non-crystalline Al2O3 carrying 7.2 fluorine atoms per nm² of surface, C atom (bonded to H, 2 C and Co; one of 5 alike) of intact adsorbed CoCp(CO)2, coverage 0.90 × 10¹⁴ cm⁻²
functional: HSE06 ΔSCF on r2SCAN+rVV10 geometries
remark: its lab check passed, but had no case like this; one small patch, and a learned potential made the glass; the surface is metastable, as it has a lower form; a bond of the surface opens
C 1s core-level binding energy (CLBE, from the surface's pre-adsorption vacuum level, aligned to one measured peak): 291.10 eV

low-cristobalite SiO2 (101) facet terminated by single silanols at 4.9/nm², C atom (in C9H23HfN2O; bonded to 3 H and N; 3.0 Å above the adsorbate-free surface's top heavy atom) of the adsorbed product of the step O-Hf(NEtMe)3* + iPrOH → O-Hf(NEtMe)2(OiPr)* + HNEtMe (earlier: Hf(NEtMe)4 binds at O-H and loses NEtMe as HNEtMe), coverage 0.61 × 10¹⁴ cm⁻²
functional: r2SCAN ΔSCF on r2SCAN+rVV10 geometries
remark: its lab check passed, but had no case like this; the product may have lower forms
C 1s core-level binding energy (CLBE, from the surface's pre-adsorption vacuum level, aligned to one measured peak): 291.01 eV

Ru(0001), with a quarter layer of O in hcp hollows (2×2), C atom (in C2H6N; bonded to 3 H and N; one of 2 alike) of reacted Sn(NMe2)4 (split into C6H18N3Sn (on Ru) and C2H6N (on Ru)), coverage 0.99 per nm²
functional: RPBE ΔSCF on r2SCAN+rVV10 geometries
remark: its lab check passed, but had no case like this; other products may be lower
C 1s XPS peak position on a Fermi-referenced binding-energy scale calibrated with one measured line: 284.76 eV

clean Mo(110), C atom (bonded to H, 2 C and Co; one of 5 alike) of intact adsorbed CoCp2, coverage 0.89 × 10¹⁴ cm⁻²
functional: RPBE ΔSCF on r2SCAN+rVV10 geometries
remark: its lab check passed, but had no case like this; partly dissociated, with a bond stretched by over 18%
C 1s XPS peak position on a Fermi-referenced binding-energy scale calibrated with one measured line: 284.34 eV